Compound	Space group	System	Functional	Remark	Result
interstitial O near the interfaces of the Si(001)/SiO2/Hf0.5Zr0.5O2 stack	-	1.5 Å into the amorphous SiO2 from interface 3, the second interface of SiO2 with Hf0.5Zr0.5O2, bonded to 1 O + 1 Si at charge 0, bonded to 2 Si at charge -2	r2SCAN	one site in one model; not converged with the cell's size; the same calculation in HSE06 missed its lab check	effective correlation energy U for defect charge q = -1 -0.67 eV
(3OH + H2O)/AlN(0001) with one adsorbate on each top-layer Al	-	C atom (in C2H8N, which has no bond to the surface; bonded to 3 H and N; one of 2 alike) of reacted HNMe2 (turned into C2H8N (with H from the slab, with no bond to the surface)), 1.00 nm⁻² coverage	r2SCAN ΔSCF on r2SCAN+rVV10 geometries	its lab check passed, but had no case like this; the slab has an unscreened polarization field; the surface is metastable, as it has a lower form; the slab's own field lowers the top's lines by roughly 0.55 eV against the substrate's; other products may be lower	C 1s binding energy (referenced to the vacuum level of the adsorbate-free surface, calibrated to one measured line) 291.72 eV
4H-SiC	-	Ga(Si)–C(i) pair, 4H polytype, charge 0, spin 1/2, on the quasi-cubic site of Si, about Cs symmetry, nucleus: Si with 4 C at 1.79 to 1.86 Å, 1.79 Å from the atom with the most spin, mean of 2 alike	HSE06	the isotropic part lacks core polarization	eigenvalue of A(²⁹Si) closest to zero -73.1 MHz; ²⁹Si principal hyperfine coupling constant (intermediate in magnitude) -73.9 MHz; silicon-29 hyperfine interaction along the principal axis of strongest coupling -108 MHz
the reaction CH3OH* → CH3* + OH* on Ru(10-15) precovered with 2.4 Me-amd per nm²	-	1.69 nm² cell, Me-amd: N,N'-dimethylacetamidinate	harmonic transition-state theory on optB88-vdW//rev-vdW-DF2	the same calculation in rev-vdW-DF2 missed its lab check on clean surfaces' barriers	log10(kf/s⁻¹) at 200 °C -0.9; log10(kf/s⁻¹) at 300 °C 1.6; log10(kf/s⁻¹) at 400 °C 3.4; log10 of the backward rate constant in site⁻¹ s⁻¹ at 300 °C and unit coverages -5.6; log10(reaction probability per collision from the gas) at 300 °C, site blocking by the layer ignored -8.6
amorphous 1:3:2 indium-gallium-zinc oxide	-	O atom (bonded to 1 In and 2 Zn; 2.84 Å from the defect) at an O vacancy holding one H (charge +1; as H on metal; the missing O was bonded to 2 In, 1 Ga and 1 Zn; nearest metals In at 2.0 Å, Zn at 2.1 Å, In at 2.4 Å, Ga at 3.0 Å and Ga at 3.3 Å)	LAK on r2SCAN geometries	such values missed their lab check; a learned potential made the glass	C_Q(¹⁷O) 3.29 MHz
CH2 on the (211) surface of iridium precovered with 8.2 CH3 species per nm²	-	1.09 nm² surface supercell	rev-vdW-DF2	the layer rearranges into a higher form than its reference, and a lower one may exist	q_Bader(ads) -0.26 e; work function change upon adsorption, ΔΦ -0.15 eV; ω_max of the adsorbate (harmonic) 2981 1/cm
Mg at the Σ3(111)[1-10] coherent twin boundary in fcc Al	-	substitutional at Al site, 7.24 solute atoms/nm²	LAK + Landauer transport	the same calculation in r2SCAN missed its lab check on pure metals' clean boundaries; the solute hardly binds there; the solute's site lies off the boundary plane; may not be converged	added area-specific resistance vs. the undoped boundary 0.071 fΩ m²; RA product 0.206 fΩ m²; mean probability of electron backscattering at the interface 22.0 %; conductance per area from the Landauer formula 1.069 ×10¹⁵ S/m²
trigonal Pt2Al3	P-3m1, #164	freestanding 0.44-nm-thick (10-10)-oriented thin film, 4 atomic layers, symmetric Al termination	RPBE on rescaled r2SCAN geometries	-	DOS at EF 0.334 states/(eV atom)
2H-MoS2 (P63/mmc) with Ta on 3.12% of the Mo sites (5.8×10²⁰ cm⁻³)	-	bulk layered crystal, periodic array of neutral dopants, at the undoped r2SCAN+rVV10 lattice, no spin-orbit coupling	TASK on r2SCAN+rVV10 geometries	not checked against measurements	number of free holes contributed by each dopant atom 1
clean TiN(100) after replacing N with 3 Cl at 2.8 nm⁻²	-	recoil ejection of N from the surface, 0.71 nm² slab at 0 K, N launched at 11.79 eV along the outward normal from 2.65 Å below the top atom, 4 bonds to substrate Ti, single run	r2SCAN molecular dynamics	-	change in potential energy ΔU at t = 4.3 fs 1.18 eV; change in potential energy ΔU at t = 9.02 fs 3.95 eV; change in potential energy ΔU at t = 13.7 fs 6.30 eV; change in potential energy ΔU at t = 20.72 fs 8.22 eV; change in potential energy ΔU at t = 29.36 fs 8.67 eV; change in potential energy ΔU at t = 44.13 fs 9.28 eV
amorphous ternary oxide containing gallium and zinc in a mole ratio of 1 to 5	-	12 O atoms (those within 4 Å of the defect) at an O vacancy holding one H (charge -1; as H on metal; the missing O was bonded to 5 Zn; nearest metals Zn at 2.0 Å, Zn at 2.0 Å, Zn at 2.2 Å, Zn at 2.4 Å and Zn at 2.5 Å)	r2SCAN	not checked against measurements; a learned potential made the glass; it may ionize in a larger cell; metals trap two of the electrons, and in HSE06 such forms are almost never as stable as charge +1; without the cell's charged background, about 0.2 eV higher per unit of positive charge	mean initial-state chemical shift in O 1s binding energy with respect to the same sites in the defect-free host -0.05 eV
Ni(Me-amd)2 + HCOOH thermal ALD process for Ni on Ni(111)	-	doses: 10 Pa for 2 s then 100 Pa for 10 s, with 5 s purges, Me-amd: N,N'-dimethylacetamidinate	a mean-field microkinetic model on rev-vdW-DF2 (worse than guessing on published processes)	this model missed its lab check; may miss an oxide, with no Hubbard U; the model has no sink for the precursor's carbon, so any that stays limits growth; self-limited growth, with solid C favoured	net number of Ni atoms deposited per unit area per cycle at 300 °C 0.67 atoms/nm²
amorphous InGaZnO4 (cooled at 3 K/ps)	-	Ga atom (with a share of the trapped electrons; neighbours O at 1.91, 1.93 and 1.97 Å; nearest metal Zn at 2.42 Å; 3.77 Å from the defect) at interstitial H (charge -1; as a hydroxyl; nearest metals Zn at 2.5 Å, In at 2.6 Å, In at 2.7 Å, In at 2.7 Å and In at 2.7 Å)	r2SCAN	such values missed their lab check; a learned potential made the glass; metals trap two of the electrons, and in HSE06 such forms are almost never as stable as charge +1; includes a lasting rearrangement of the glass	C_Q(⁷¹Ga) -23.7 MHz; EFG asymmetry parameter η 0.66
Σ3 (111)[1-10] symmetric tilt CSL boundary in CsCl-type IrAl with Ir substituted by Ta	-	one impurity atom per 0.62 nm²	r2SCAN	not checked against measurements	min E_seg vs. substitutional solute in bulk IrAl (E_seg < 0: segregation favored) -1.31 eV
a-HfAl2O5	-	one H2 molecule, at one cell's bottleneck, in a ring of 4 Al, 2 Hf and 6 O atoms, centred 1.5 Å from the nearest atom of the undisturbed glass, closest contact H to O 2.08 Å	PBE0-D3(BJ) on r2SCAN+rVV10 geometries	not checked against measurements; a learned potential made the glass; for the intact gas, which may also react with the glass	permeation activation energy EP (maximum along the most favorable pathway through the glass, measured from the free gas) 1.28 eV; diffusion energy barrier ΔE_diff (top of the easiest pathway through the glass, with the lowest-energy site as zero) 0.79 eV
transition state for diffusion of O into the Mo/Si-terminated tetragonal MoSi2(110) surface	-	9.3 O/nm² (5/cell), weakest-bound adatom, surface ↔ subsurface (≤ 2.15 Å deep), most stable site of each, rest on the surface	rev-vdW-DF2	a whole plane shifted sideways, so it may depend on the slab's size; the highest saddle may be that of a move along the surface; the saddle leads to a state with a displaced host atom; the saddle leads to a state with another adatom moved	maximum host-atom displacement induced by all O atoms in the cell 1.90 Å; energy cost of the host-lattice distortion caused by all O atoms in the cell together 3.58 eV
*MoOCl3 → *MoOCl2 + *Cl on Mo(110) predosed with silicon to 10.7 atoms nm⁻²	-	1.12 nm² surface supercell	harmonic transition-state theory on r2SCAN+rVV10//rev-vdW-DF2	the same calculation in rev-vdW-DF2 missed its lab check on clean surfaces' barriers; the surface itself rearranges; may be too fast, as any rise to the separated fragments isn't counted	log10(kf/s⁻¹) at 200 °C 9.4; log10(kf/s⁻¹) at 300 °C 10.0; log10(kf/s⁻¹) at 400 °C 10.5
gaseous P(SiH3)2	-	name: bis(silyl)phosphorus	binary-encounter-Bethe (BEB) theory on G0W0 levels//ωB97X-D3(BJ)	not checked against measurements	electron-impact ionisation rate coefficient for Maxwellian electrons at kT = 2 eV 4.7e-16 m³/s; electron-impact ionisation rate coefficient for Maxwellian electrons at kT = 3 eV 3.7e-15 m³/s; electron-impact ionisation rate coefficient for Maxwellian electrons at kT = 5 eV 2.3e-14 m³/s; electron-impact ionisation rate coefficient for Maxwellian electrons at kT = 10 eV 1.1e-13 m³/s
Au diffusion along the Σ5 (210)[001] symmetric tilt grain boundary in fcc Rh	-	-	PBEsol	the same calculation in r2SCAN missed its lab check	total activation energy for diffusion along [001] 2.73 eV; total activation energy for diffusion along [1-20] 2.92 eV; minimum activation energy over directions, referenced to bulk diffusion -1.07 eV; Qgb − Qv + E_seg (minimum over directions, E_seg < 0 for segregation) -1.83 eV
free-standing (101) slab of tetragonal (P42/nmc) ZrO2 with 6 cation layers	-	indexed on a 3.6 × 3.6 × 5.2 Å cell, with 2 H2O taken up on each face, doped with 2 N for O and 1 O vacancy per 45 Å² cell, dopants in the outermost cation layer	r2SCAN+rVV10	not checked against measurements; sensitive to the arrangement of H; the k-mesh can miss a band edge	ionization potential (IP) at the face nearest the dopants 5.52 eV; ionisation energy of the far face 5.80 eV; χ (dopant-side surface) 2.01 eV; electron affinity (EA) at the face farther from the dopants 2.29 eV; calculated bandgap (counting any surface states) 3.5 eV
amorphous 1:4:1 indium-gallium-zinc oxide	-	O atom (bonded to 2 Ga and 1 Zn; 2.96 Å from the defect) at interstitial H (charge -1; as a hydroxyl; nearest metals Zn at 2.7 Å, In at 2.7 Å, In at 3.1 Å, Zn at 3.2 Å and Ga at 3.3 Å)	HSE06 on r2SCAN geometries	such values missed their lab check; a learned potential made the glass; metals trap two of the electrons, and in HSE06 such forms are almost never as stable as charge +1	C_Q(¹⁷O) 5.10 MHz
gas-phase reaction Ru(C2H5)Cp(CO)2 + Si(NH2)(OSiH3)3 → Ru(NH2)Cp(CO)2 + Si(OSiH3)3(CH2CH3)	-	second reactant: a molecular model of an amino group on oxide; surface modeled: silicon oxynitride	ωB97X-D3(BJ)	-	new Ru–N bond length in the first product 2.08 Å; Ru-N Mayer BO (bond formed, product 1) 0.93; q_Ru (Hirshfeld, product 1) 0.37 e; d(Si–C) of the new bond in the second product 1.84 Å; BO_Mayer(Si–C) of the new bond in product 2 1.16; reaction-site Si charge in product 2 (Hirshfeld partitioning) 0.56 e
diamond cubic Si	Fd-3m	In on Si's site next to Te on Si's site, net spin 0 μB at charge +1 and 1 μB at charge 0	HSE06	depends on the cell's size; such barriers missed their lab check, and real ones can be far lower	Eb (Marcus), electron capture, q = +1 0.02 eV
CH2CHO* on Pt(111)	-	-	RPBE//rev-vdW-DF2	the same calculation in rev-vdW-DF2 missed its lab check	reaction energy to form it from the gases CH4, H2O and H2 3.23 eV
the gas-phase dissociative electron attachment e⁻ + Cr(CO)5(PF3) → Cr(CO)4(PF3)⁻ + CO	-	-	PBE0-D3(BJ)//ωB97X-D3(BJ)	not checked against measurements	thermochemical threshold Eth(0 K) -0.46 eV
amorphous Ga-Zn oxide (Ga:Zn = 5:1)	-	O atom (of a hydroxyl; neighbours Ga at 1.90 Å (which has 3 O), Ga at 1.97 Å (5 O); H at 0.968 Å; 0.97 Å from the defect) at interstitial H (charge -1; as a hydroxyl; nearest metals Ga at 2.4 Å, Ga at 2.5 Å, Zn at 2.8 Å, Ga at 2.9 Å and Ga at 3.0 Å)	HSE06 ΔSCF on r2SCAN geometries	a learned potential made the glass; metals trap two of the electrons; includes a lasting rearrangement of the glass; without the cell's charged background, about 0.2 eV higher per unit of positive charge	O 1s chemical shift in binding energy, referenced to the average of all O sites in the defect-free film 0.89 eV
GeH4 adsorbed on bare Ti(0001)	-	coverage 0.84 per nm², reacted: split into GeH (on Ti) and 3 × H (on Ti), 3 Ge-H bonds opened	r2SCAN+rVV10	the slab's magnetism is unchecked; the slab's magnetism is probably much exaggerated	closest bonding distance of adsorbate Ge to surface Ti 2.56 Å; closest bonding distance of adsorbate H to surface Ti 1.96 Å
a-Si2N2O with coverages of 1.7 nm⁻² for NH2, 3.4 nm⁻² for OH and 3.4 nm⁻² for NH	-	etch step (*N)(*O)2Si(OH) + H2O(g) + H2O(g) → (*O)2Si(OH)2 + *NH + H2O(g) (H2O breaking the Si-N back bond, with a second H2O as the proton's relay), Si site with initial Si-O bond lengths of 1.62, 1.63 and 1.63 Å and Si-N of 1.71 Å, cleavage of the 1.71 Å bond, 1.18 nm² surface cell	transition-state theory on HSE06-D3(BJ)//r2SCAN+rVV10	r2SCAN+rVV10 missed its lab check on barriers; a higher saddle may lie on the way; a lower path may exist; its edge-sharing tetrahedra may be unusually reactive; one patch of a glass that a learned potential made; one site of one small amorphous model; the surface is metastable, as it has a lower form	log10(k/s⁻¹) for barrier crossing from the adsorbed state at 25 °C -20.2; log10(k/s⁻¹) for barrier crossing from the adsorbed state at 250 °C -6.8; log10(k/s⁻¹) for barrier crossing from the adsorbed state at 600 °C 0.3
bare amorphous Al2O3	-	surface Al atom (bonded to 5 O; 2.4 Å below the adsorbate-free surface's top heavy atom) beside intact adsorbed ZrCl4, coverage 0.90 per nm²	r2SCAN ΔSCF on r2SCAN+rVV10 geometries	its lab check passed, but had no case like this; one small patch, and a learned potential made the glass; its calibration, in a metal, may not carry over; at best metastable, as a reacted form is lower	Al 2p3/2 binding energy (referenced to the vacuum level of the adsorbate-free surface, calibrated to one measured line) 80.29 eV
amorphous ternary oxide containing indium and zinc in a mole ratio of 2 to 1	-	In atom (with a share of the trapped electrons; neighbours O at 2.09, 2.15, 2.21 and 2.34 Å; nearest metal Zn at 2.93 Å; 2.01 Å from the defect) at an O vacancy (charge 0; the missing O was bonded to 4 In; nearest metals In at 2.0 Å, In at 2.0 Å, In at 2.5 Å, In at 2.6 Å and In at 3.3 Å)	LAK ΔSCF on r2SCAN geometries	not checked against measurements; a learned potential made the glass; it may ionize in a larger cell; includes a lasting rearrangement of the glass	In 3d chemical shift in binding energy, referenced to the average of all In sites in the defect-free film -0.78 eV
reaction (Cp)* → CHCHCHCHCH* on Al/Ru-terminated RuAl(110)	-	-	rev-vdW-DF2	this method missed its lab check	activation energy from the adsorbed reactant 0.91 eV
TaN	P-6m2	S trapped at a vacancy of Ta, S next to 2 N, including the vacancy's formation, S taken from S2 gas, removed Ta referred to the pure element	r2SCAN	not checked against measurements	heat of solution without zero-point correction 5.87 eV; ZPE-corrected solution energy 5.89 eV